Task: estimate the PBEsol ΔSCF on r2SCAN+rVV10 geometries result for a surface Ge atom (bonded to 3 Ge, and to N of the adsorbate; 0.6 Å below the adsorbate-free surface's top heavy atom) beside the adsorbed product of the step SiH(NMe2)3 → SiH(NMe2)2* + NMe2* on clean (100) surface of germanium with p(2×2) ordering of buckled dimers (coverage 0.78 per nm²) (remark: its lab check passed, but had no case like this; a 3p hole stands in for the 3d one; the product may have lower forms).
Answer: binding energy E_b of the germanium 3d5/2 level with respect to the vacuum level of the surface without adsorbates (calibrated to one measured line) 34.21 eV and binding energy offset of the germanium 3d5/2 photoemission peak from the substrate's own peak 0.39 eV

Task: estimate the PBEsol ΔSCF on r2SCAN+rVV10 geometries result for a surface Ge atom (bonded to Si and 2 Ge, and to Mo of the adsorbate; 0.5 Å below the adsorbate-free surface's top heavy atom) beside intact adsorbed MoO2Cl2 on uncovered (100) face of Si0.5Ge0.5, reconstructed into asymmetric dimers with primitive (2×2) periodicity (coverage 0.82 per nm²) (remark: its lab check passed, but had no case like this; one random arrangement of the alloy; a 3p hole stands in for the 3d one; at best metastable, as a reacted form is lower).
Answer: binding energy E_b of the germanium 3d5/2 level with respect to the vacuum level of the surface without adsorbates (calibrated to one measured line) 33.85 eV and binding energy offset of the germanium 3d5/2 photoemission peak from the substrate's own peak -0.08 eV